Simulation summary

[r2SCAN] Ca2PmTaO6 [Pc]: average atomic basin volume of calcium from Bader analysis = 11.6 Å3, average atomic basin volume of promethium from Bader analysis = 15.9 Å3, average atomic basin volume of tantalum from Bader analysis = 8.9 Å3, average atomic basin volume of oxygen from Bader analysis = 14.2 Å3